Computed values

transition-state theory on optB88-vdW//r²SCAN+rVV10 (no better than guessing on published processes) predicts that the initial uptake of tetrakis(dimethylamido)hafnium with no inhibitor on Mo(110), with half a layer of O in threefold hollows (2×1) versus amorphous HfO2 with 6.7 OH per nm² (precursor pressure at the surface 10 Pa) (remark: r2SCAN+rVV10 missed its lab check on sticking probabilities; first steps on ideal surfaces, not a film's selectivity; one patch of a glass that a learned potential made; this approach missed its lab check on selectivity; uptake on O-covered Mo may be too high) has a log10 of the uptake rate on O-covered Mo over that on HfO2 (150 °C) of 0.0, a log10 of the uptake rate on O-covered Mo over that on HfO2 (250 °C) of 0.0 and a log10 of the uptake rate on O-covered Mo over that on HfO2 (350 °C) of 0.0.